Task: estimate the r2SCAN result for Na_i in amorphous TiO2 (for q = +1, averaged over cells with only the lowest-energy site of each counted) (remark: this method missed its lab check; a learned potential made the glass).
Answer: first-neighbour distance of the Na atom 2.24 angstrom

Task: estimate the r2SCAN result for a single Na impurity in porous organosilicate glass (SiCOH) with methyl groups numbering two-thirds of the Si atoms (for q = 0, averaged over cells with only the lowest-energy site of each counted) (remark: this method missed its lab check; the glass is a bond-switching model).
Answer: first-neighbour distance of the Na atom 2.51 angstrom

Q: What does r2SCAN give for Na_i in amorphous Al2O3 (for q = +1, averaged over cells with only the lowest-energy site of each counted) (remark: this method missed its lab check; a learned potential made the glass)?
A: The first-neighbour distance of the Na atom is 2.25 angstrom.

Q: What does r2SCAN give for interstitial sodium at the basal 90° Shockley partial with an silicon core in SiC [P63mc, No. 186] (4H polytype, Burgers vector 1/3⟨1-100⟩, line along ⟨11-20⟩, glide plane (0001), core structure: glide set, with the double-period reconstruction, one defect per 12.3 Å of line)?
A: The Na nearest-neighbour distance at the dislocation core (q = +1) is 2.17 angstrom, the Löwdin charge on Na at the dislocation core in charge state +1 is 0.80 e, the distance of the lowest-energy site from the dislocation core centre, charge state +1 is 1.4 angstrom and the excess Voronoi volume of its most stable site in the clean dislocation core, for charge state +1 is 5.0 %.

Task: estimate the r2SCAN result for an extra Na atom in densified amorphous SiO2 (charge +1, mean over cells' lowest sites) (remark: this method missed its lab check; the glass is a bond-switching model).
Answer: first-neighbour distance of the Na atom 2.40 angstrom

Task: estimate the r2SCAN result for an extra Na atom in amorphous Si3N4 (charge +1, mean over cells' lowest sites) (remark: this method missed its lab check; a learned potential made the glass; the guest binds to a flaw of the glass in some cells).
Answer: first-neighbour distance of the Na atom 2.32 angstrom

Q: What does r2SCAN give for one extra Na atom in amorphous SiC:H containing 42% H (for q = +1, averaged over cells with only the lowest-energy site of each counted) (remark: this method missed its lab check; the glass is a bond-switching model)?
A: The first-neighbour distance of the Na atom is 2.17 angstrom.

Task: estimate the r2SCAN result for an interstitial Na solute atom in hydrogen-containing amorphous silicon nitride (SiN:H, 20% H) (for q = +1, averaged over cells with only the lowest-energy site of each counted) (remark: this method missed its lab check; the glass is a bond-switching model; the guest binds to a flaw of the glass in some cells).
Answer: first-neighbour distance of the Na atom 2.38 angstrom

Task: estimate the r2SCAN result for Na_i in amorphous InGaZnO4 (for q = +1, averaged over cells with only the lowest-energy site of each counted) (remark: this method missed its lab check; a learned potential made the glass).
Answer: first-neighbour distance of the Na atom 2.24 angstrom

Task: estimate the r2SCAN result for an additional Na atom in carbon-doped oxide (SiCOH) with one methyl per Si atom (for q = 0, averaged over cells with only the lowest-energy site of each counted) (remark: this method missed its lab check; the glass is a bond-switching model).
Answer: first-neighbour distance of the Na atom 2.46 angstrom

Q: What does r2SCAN give for an extra Na atom in amorphous ZnSnO3 (charge +1, mean over cells' lowest sites) (remark: this method missed its lab check; a learned potential made the glass)?
A: The first-neighbour distance of the Na atom is 2.21 angstrom.

Q: What does r2SCAN give for Na_i in amorphous WO3 (for q = +1, averaged over cells with only the lowest-energy site of each counted) (remark: this method missed its lab check; a learned potential made the glass)?
A: The first-neighbour distance of the Na atom is 2.32 angstrom.

Q: What does r2SCAN give for Na_i in amorphous La2O3 (for q = +1, averaged over cells with only the lowest-energy site of each counted) (remark: this method missed its lab check; a learned potential made the glass)?
A: The first-neighbour distance of the Na atom is 2.31 angstrom.